Crystal, Space group, Case, Theory, Remark, Result
tetragonal LiCdPTe4, I-4, -, GGA-PBEsol, without LO-TO splitting, top zone-centre optical mode 353 cm^-1
trigonal CaScAu2Ga2, P-3m1, under 8 GPa pressure, GGA-PBEsol, -, volume 17.9 Å³/atom
tetragonal ZnPdAu6, I4/mmm, -, HSE, -, ΔEf -0.16 eV/atom
monoclinic ScGaBi2S6, Pm, -, r²SCAN, without LO-TO splitting, top zone-centre optical mode 355 cm^-1
AsSeBr, P21/m, -, AFQMC, -, cohesive energy (E_coh) 2.613 eV/atom
TaW, Fd-3m, -, r²SCAN, -, "near-Fermi-level density of states (DOS, window half-width ≈ 0.2 eV) 0.716 states/eV per atom; mean Fermi velocity ⟨vF⟩ 6.685 10⁵ m/s; Voigt–Reuss–Hill shear modulus 78.22 GPa; Hill-averaged Young's modulus 213.2 GPa; elastic modulus C11 385.3 GPa; elastic modulus C12 196.6 GPa"
trigonal Pd2CuSn2, P-3m1, keeping the Pd2AgSn2 lattice, WC, without LO-TO splitting, top zone-centre optical mode 184 cm^-1
rhombohedral Ca4N2HI, R-3m, -, LDA, -, direction-averaged hole mass mh (harmonic mean) 0.533 m0; Voigt–Reuss–Hill shear modulus 40.64 GPa; Hill-averaged Young's modulus 99.95 GPa; elastic modulus C11 140.4 GPa; elastic modulus C12 41.00 GPa
MnAlTe, F-43m, -, MACE-MPA-0 (machine-learned potential), not the ground state, elastic modulus C11 11.12 GPa; elastic modulus C12 36.34 GPa; elastic modulus C44 -248.1 GPa
orthorhombic Ti2CN, Pmma, -, GGA-PBEsol, -, volume 9.6 Å³/atom
tetragonal HfCu2Zn, P4/mmm, keeping the HfIr2Zn lattice, r2SCAN+SOC, -, "near-Fermi-level density of states (DOS, window half-width ≈ 0.2 eV) 0.773 states/eV per atom"
tetragonal sodium metagallate, I-42d, -, PET-OMat-S (machine-learned potential), -, lowest zone-centre optic mode frequency (negative when imaginary) 135.6 cm^-1